Computed values

bond cleavage in I2* to give 2 I* at the IrSi(011) surface terminated by Si atoms (Miller indices for b < a < c) was studied in rev-vdW-DF2 (remark: the saddle is mainly another motion than the bond's breaking), where its transition-state I–I bond length for the bond being broken equals 3.05 Å, its magnitude of the imaginary vibrational wavenumber at the saddle point, slab kept rigid equals 17 cm^-1, its net atomic Bader charges summed over the adsorbate in the transition state equals -0.43 e and its ΔE_ZPE‡ for the forward reaction equals 0.00 eV.